Q: What does PW91 give for yttrium orthoaluminate (#167) (biaxially strained by +1.5% in the (0001) plane)?
A: The E$_{strain}$ is 6.598 meV/atom and the average of the two in-plane principal stresses (tension taken as positive) is 6.812 GPa.

Task: estimate the LDA result for Ge3SO6 (Cmcm) (remark: doubtful).
Answer: directional harmonic mean hole mass ⟨1/m$_h$*⟩⁻¹ 2.999 mₑ

Q: What does GGA-PBE give for a nanosheet of Bi$_2$STe$_2$ (remark: doubtful)?
A: The ionisation energy is 5.35 eV.

Task: estimate the PET-OMat-S (machine-learned potential) result for C$_6$Si$_5$Sn (#156) (remark: without LO-TO splitting).
Answer: maximum zone-center phonon frequency (no LO-TO splitting) 919 cm^-1

Q: What does GGA-PBEsol give for I$_2$K$_2$Na$_2$O (#139) (P = 1 GPa)?
A: The computed band gap is 1.44 eV.

Task: estimate the GGA-PBE result for a nanosheet of AlHO$_2$ (remark: doubtful: the differences between the cells may be largely numerical noise or rounding).
Answer: directional harmonic mean hole mass ⟨1/m$_h$*⟩⁻¹ 0.771 mₑ

Task: estimate the r²SCAN+D3(BJ) result for potassium tetrafluoroargentate(II) (#12) (remark: doubtful).
Answer: density of states within about 0.4 eV of the Fermi energy 0.395 states/eV per atom

Task: estimate the r²SCAN result for cubic lead zirconate (#221) (Pmmm initial structure).
Answer: ρ$_{calc}$ 7.982 g/cm^3, average nearest-neighbor distance 2.253 Å, a 4.161 Å and minimum Pb–neighbor distance d$_{min}$ 2.943 Å
In experiments on it, the density is 7.9826 g/cm³ (cubic perovskite, 520 K, X-ray density from lattice constant) and a = 4.16 Å (cubic perovskite, paraelectric, 523 K).